Simulation summary

1. slab model of the monoclinic HfO$_{2}$ ($\bar{1}$11) surface (P21/c, free-standing, 5 cation layers), each surface carrying 1 added HF per 44 Å²: r2SCAN+rVV10 (remark: not checked against measurements) σ$_{surf}$ along the 6.69 Å cell vector (tension-positive convention) 2.29 N/m, transverse surface stress (90° to the 6.69 Å cell axis, tensile > 0) 3.09 N/m, absolute value of the shear surface stress τ$_{xy}$ with x parallel to the 6.69 Å lattice vector 0.77 N/m